{"formula": "decomposition of *Ir(CH2CHCH2)(CO)3 to *Ir(CO)3 and *CH2CHCH2 on CO-modified Ir(111) (CO coverage 5.6 nm⁻²)", "case": "1.61 nm² cell", "xc": "optB88-vdW//rev-vdW-DF2", "remark": "the same calculation in rev-vdW-DF2 missed its lab check on clean surfaces' barriers; a bond is so stretched that an adsorbate may be little more than its pieces; a ligand is bound by another atom than usual; an adsorbed state may be short-lived; the barrier may be far too high, as the path may not begin at the reactant's lowest pose", "forward activation barrier from the adsorbed reactant [eV]": 1.14}
{"formula": "COH* on Al-terminated Ni2Al3(10-11)", "xc": "rev-vdW-DF2", "remark": "this method missed its lab check", "formation energy w.r.t. CH4(g) + H2O(g) + H2(g) [eV]": 1.53}
{"formula": "the reaction Ni(Me-amd)2* + O* → Ni(Me-amd)* + CH3NC(CH3)(O)NCH3* on Ni(111)", "case": "Me-amd: N,N'-dimethylacetamidinate", "xc": "harmonic transition-state theory on rev-vdW-DF2", "remark": "this method missed its lab check on barriers; only an estimate, as no saddle converged", "common logarithm of the rate constant of the forward reaction in s⁻¹ per site, at 200 °C and unit coverages": -15.0, "common logarithm of the rate constant of the forward reaction in s⁻¹ per site, at 300 °C and unit coverages": -10.0, "common logarithm of the rate constant of the forward reaction in s⁻¹ per site, at 400 °C and unit coverages": -6.5, "log10 of the reverse rate constant in s⁻¹ at 300 °C, per site at unit coverages": 2.0}
{"formula": "indium zinc oxide (amorphous, 2 In per 1 Zn)", "case": "O atom (neighbours Zn at 1.99 Å (which has 4 O), In at 2.09 Å (6 O), In at 2.11 Å (4 O), In at 2.22 Å (6 O); 3.51 Å from the defect) at an O vacancy (charge 0; the missing O was bonded to 3 In; nearest metals In at 1.7 Å, In at 2.1 Å, In at 3.4 Å, In at 3.6 Å and In at 3.8 Å), 1 eV broadening, energy scale calibrated to ZnO's measured peak", "xc": "r2SCAN with half a core hole", "remark": "not checked against measurements; a learned potential made the glass; it may ionize in a larger cell", "O K-edge XAS peak cross-section (1st of 2 peaks) [Mb]": 1.01, "cross section at the 2nd of 2 maxima in the O K-edge NEXAFS [Mb]": 0.99}
{"formula": "interstitial Ti in p-OSG (SiCOH), CH3/Si = 2/3", "case": "charge +2, mean over cells' lowest sites", "xc": "r2SCAN", "remark": "the glass is a bond-switching model", "Bader partial charge of titanium [e]": 1.59, "M_tot [Bohr magnetons]": 2}
{"formula": "tetragonal HfO2:Ba,Ta (P42/nmc, 3.12% Ba and 6.25% Ta relative to all cations)", "case": "stress-free, one quasi-random Hf29Ta2BaO64 cell", "xc": "LDA", "remark": "not checked against measurements; the tetragonal cell is distorted, and is tetragonal only on average", "calculated band gap (counting any defect levels) [eV]": 3.8}
{"formula": "β2(2×4) reconstruction of otherwise bare GaAs(001)", "case": "reaction H2(g) + CH3* → H* + CH4(g) (exchange with a surface group; the molecule's H atom bonds to the surface group's C atom, and the rest of the molecule stays on the surface) at a surface Ga atom at the trench's edge, a neighbouring As bears H, 2.55 nm² cell", "xc": "transition-state theory on HSE06-D3(BJ)//r2SCAN+rVV10", "remark": "not checked against measurements", "log10 of the reaction rate per free site in s⁻¹ from the gas at 1 Torr and 400 °C": -7.1, "log10 of the reaction rate per free site in s⁻¹ from the gas at 1 Torr and 550 °C": -5.3, "log10 of the reaction rate per free site in s⁻¹ from the gas at 1 Torr and 700 °C": -4.0}
{"formula": "ZrO2(-111) (monoclinic, clean surface)", "case": "C atom (in C2H6N; bonded to 3 H and N; one of 2 alike) of the adsorbed product of the step Hf(NMe2)4 → Hf(NMe2)3* + NMe2*, coverage 0.75 per nm²", "xc": "r2SCAN ΔSCF on r2SCAN+rVV10 geometries", "remark": "not checked against measurements; the product may have lower forms", "carbon 1s core-electron binding-energy shift relative to C bonded to 3 H and N in gaseous Hf(NMe2)4, averaged over 8 such atoms [eV]": -1.14, "ground-state (initial-state) contribution to the C 1s binding-energy shift relative to C bonded to 3 H and N in gaseous Hf(NMe2)4, averaged over 8 such atoms [eV]": 0.01, "ΔEFS for C 1s relative to C bonded to 3 H and N in gaseous Hf(NMe2)4, mean of 8 such atoms [eV]": -1.15}
{"formula": "aqueous reaction Si(NH2)(OH)2-N(SiH3)2 + H2F3⁻ (Si–N scission, SiN_x cluster model)", "case": "3 further explicit waters, etchant at 1 mol/L, associative path", "xc": "PBE0-D3(BJ)/SMD//B3LYP-D4", "remark": "this method missed its lab check; the change with temperature is unreliable; probably overstates the barrier, as another protonated group would leave first; ωB97M-V's Si-N barriers are far below those from measured etch rates", "log₁₀(k_TST/s⁻¹) per bond (80 °C, [etchant] = 1 M)": 7.2}
{"formula": "ZnSe (F-43m) with As on 6.25% of the Se sites (1.4×10²¹ cm⁻³)", "case": "periodic array of neutral dopants, at the undoped r2SCAN lattice, no spin-orbit coupling", "xc": "LAK on r2SCAN geometries", "remark": "not checked against measurements", "distance of EF below the VB edge [eV]": 0.153, "εc − εF [eV]": 2.315}
{"formula": "gaseous BH3(NHMe2)", "case": "name: (dimethylamine)trihydridoboron", "xc": "binary-encounter-Bethe (BEB) theory on G0W0 levels//ωB97X-D3(BJ)", "remark": "this method missed its lab check", "maximum total EI cross section [Å²]": 11.9}
{"formula": "fcc Cu Σ27 (115)[1-10] STGB with Zn", "case": "1.0 solute atoms per nm²", "xc": "RPBE", "remark": "the same calculation in r2SCAN missed its lab check; may depend on the cell's size", "minimum segregation energy over all sites, relative to the most stable bulk Cu site (negative if bound) [eV]": -0.09}
{"formula": "amorphous InGaZnO_x (In/Ga/Zn molar ratio 1/3/2)", "case": "O atom (bonded to 1 In, 2 Ga and 1 Zn; to 1 In, 1 Ga and 1 Zn without the defect; 3.64 Å from the defect) at an O vacancy (charge 0; the missing O was bonded to 2 Ga and 2 Zn; nearest metals Zn at 1.5 Å, Ga at 1.5 Å, Zn at 2.3 Å, Ga at 2.3 Å and Ga at 3.5 Å)", "xc": "r2SCAN", "remark": "such values missed their lab check; a learned potential made the glass; the sign means little, as η is near 1", "C_Q(¹⁷O) [MHz]": 3.14, "quadrupolar asymmetry parameter ηQ": 0.99}
{"formula": "amorphous Ga-Zn oxide (Ga:Zn = 2:1)", "case": "O atom (bonded to 2 Ga and 1 Zn at 1.82 to 1.99 Å) (the higher in coupling of 2 such), defect-free, quenched sample 6", "xc": "HSE06 on r2SCAN geometries", "remark": "such values missed their lab check; a learned potential made the glass", "C_Q(¹⁷O) [MHz]": 5.64}
{"formula": "amorphous In-Ga oxide (In:Ga = 2:1)", "case": "O atom (bonded to 2 In and 1 Ga at 1.85 to 2.12 Å), defect-free, quenched sample 5", "xc": "HSE06 on r2SCAN geometries", "remark": "such values missed their lab check; a learned potential made the glass", "C_Q(¹⁷O) [MHz]": 5.82}
{"formula": "hydroxylated wurtzite ZnO(0001) (5.6 bridging OH/nm²)", "case": "surface O atom (bonded to H and Zn, and to Si of the adsorbate; 0.6 Å above the adsorbate-free surface's top heavy atom) beside intact adsorbed trisilylamine, coverage 0.92 per nm²", "xc": "PBEsol ΔSCF on r2SCAN+rVV10 geometries", "remark": "its lab check passed, but had no case like this; the slab has an unscreened polarization field; the slab's own field lowers the top's lines by roughly 0.2 eV against the substrate's; at best metastable, as a reacted form is lower; a bond of the surface opens", "O 1s core-level binding energy (CLBE, from the surface's pre-adsorption vacuum level, aligned to one measured peak) [eV]": 535.48, "XPS chemical shift of O 1s from the substrate component [eV]": 1.95}
{"formula": "gaseous SiClBr2I", "case": "name: dibromochloroiodosilane", "xc": "binary-encounter-Bethe (BEB) theory on G0W0 levels//ωB97X-D3(BJ)", "remark": "this method missed its lab check", "maximum total EI cross section [Å²]": 19.8}
{"formula": "oxygen diffusion in the Rh lattice", "xc": "r2SCAN", "remark": "this method missed its lab check", "Arrhenius activation energy for diffusion, including any point-defect formation term [eV]": 1.53}
{"formula": "shorted thin-film capacitor of wurtzite-structured AlN(0001) with Ti-terminated TiN(111) as top and bottom electrodes", "case": "8 cation planes thick, rock-salt TiN strained to fit the film, abrupt single-domain model, with 2/3 N added for each outermost cation at its top interface, polarized toward the top interface", "xc": "r2SCAN+rVV10", "remark": "not checked against measurements; sensitive to spin in the reference capacitor", "top-interface n-type SBH change from its stoichiometric value [eV]": 0.46}
{"formula": "Au at the Σ9 (221)[1-10] symmetric tilt grain boundary in bcc Mo", "case": "one solute atom per 0.89 nm²", "xc": "RPBE", "remark": "the same calculation in r2SCAN missed its lab check", "segregation energy at the preferred site with respect to the substitutional position in bulk Mo (negative = exothermic) [eV]": -1.38}
{"formula": "unfunctionalized MgO(100)", "case": "ordered monolayer of the alcohol C10H5F17O (R-OH → RO* + H*, R = 1H,1H,2H,2H-perfluorodecyl, H* on a surface anion), 3.79 molecules per nm², 2 per cell", "xc": "optB88-vdW on rev-vdW-DF2 geometries", "remark": "not checked against measurements; protons moved, so the layer isn't quite the equation's product", "energy change per molecule on reaction of the gas with the uncoated surface (negative if energy is released) [eV]": -1.97}
{"formula": "adsorbed HCl on the mixed Ru/Si-terminated (110) surface of CsCl-type RuSi with a precoverage of 8.2 Cl atoms per nm²", "case": "0.97 nm² cell", "xc": "optB88-vdW//rev-vdW-DF2", "remark": "the same calculation in rev-vdW-DF2 missed its lab check on clean surfaces; the surface itself rearranges; the layer has a lower arrangement that the search missed; the search may have missed a lower arrangement of the layer", "chemisorption or physisorption energy (negative if bound) [eV]": -0.31}
{"formula": "orthorhombic MgZnO2", "sg": "#26", "case": "Ru_i, an ordered alloy", "xc": "HSE06", "remark": "a lower state may be missing; a further charge may be stable; this method missed its lab check", "maximum stable charge state [e]": 4, "lowest stable charge state [e]": 0.00}
{"formula": "reaction Si2Cl6* → 2 SiCl3* on Si-terminated C54-TiSi2(111) precovered with 3.7 CH3CH(CH3)O per nm²", "case": "1.36 nm² cell", "xc": "optB88-vdW//rev-vdW-DF2", "remark": "the same calculation in rev-vdW-DF2 missed its lab check on clean surfaces' barriers; the barrier may be too high, as the path starts above the reactants' lowest state; the surface itself rearranges; the layer rearranges into a higher form than its reference, and a lower one may exist; only an estimate, as no saddle converged", "apparent activation energy relative to the gas-phase reactant [eV]": 1.00}